r²SCAN+rVV10 run on a-SiO2 terminated by OH at an areal density of 4.1 nm⁻², band of the Mo-Cl stretch of Cl bonded to Mo (mixed with the Mo-O stretch of OH bonded to Mo and Si; 2 modes per cell) at the reacting site before the step O-H* + O-MoCl4* → (O)2MoCl3* + HCl (earlier: MoCl5 binds at O-H and loses Cl as HCl), lateral cell size 1.5 nm² (remark: such values missed their lab check in r2SCAN+rVV10; one small patch, and a learned potential made the glass; less sure, as it couples to atoms that were held) finished: harmonic wavenumber (intensity-weighted mean) = 424 cm-1, harmonic wavenumber with D in place of H = 418 cm-1